First-principles data

1. the reaction MoOCl3* → MoOCl2* + Cl* on Mo(110): rev-vdW-DF2 (remark: this method puts whole depositions too far uphill) reaction energy at infinite separation of the adsorbed species -0.36 eV
2. elementary step *AlI + *H → *Al + *HI on the Al-terminated (110) surface of Al3Ti: RPBE//rev-vdW-DF2 (remark: only an estimate, as no saddle converged) reaction barrier referenced to the separately adsorbed reactants 2.03 eV
3. amorphous oxide of Ga and Zn in the atomic ratio 1:5, O atom (neighbours Zn at 1.93 Å (which has 3 O), Zn at 2.03 Å (4 O), Zn at 2.07 Å (3 O), Zn at 2.14 Å (4 O); 3.1 Å from the defect) at an O vacancy holding one H (charge 0; as H on metal; the missing O was bonded to 4 Zn; nearest metals Zn at 1.7 Å, Zn at 2.1 Å, Zn at 2.2 Å, Zn at 2.7 Å and Ga at 3.2 Å): LAK on r2SCAN geometries (remark: a learned potential made the glass; it may ionize in a larger cell; this form is never the stable one in HSE06) integrated s spin density within the atom's PAW sphere 0.013 electrons, atomic p spin population (PAW sphere) 0.038 electrons
4. the reaction Al(acac)* → Al* + acac* on Al-terminated RuAl(100), acac: acetylacetonate: rev-vdW-DF2 (remark: this method missed its lab check) activation energy (E_a) relative to the adsorbed reactant state 1.29 eV